First-principles data

compound; system; functional; remark; smallest-magnitude principal value of the ⁶⁹Ga hyperfine tensor [MHz]; intermediate-magnitude principal value of the ⁶⁹Ga hyperfine tensor [MHz]; ⁶⁹Ga principal hyperfine coupling constant (largest in magnitude) [MHz]
monoclinic gallia; Si–Li defect pair (Si(Ga)–Li(Ga)), charge +1, spin 1, on the Ga site with 4 O at a mean 1.84 Å and the Ga site with 4 O at a mean 1.84 Å, about C1 symmetry, nucleus: Ga with 6 O at 1.91 to 2.09 Å, 2.0 Å from the atom with the most spin; HSE06; the isotropic part lacks core polarization; -37.1; -37.4; -38.2
alpha-gallium mononitride; vacancy–In defect pair (v(N)–In(Ga)), charge +2, spin 1/2, about Cs symmetry, nucleus: Ga with 3 N at 1.88 to 1.89 Å, 3.32 Å from the atom with the most spin, mean of 2 alike; HSE06; "rough, as it's sensitive to the k-mesh; the isotropic part lacks core polarization"; 23.0; -35.4; -35.7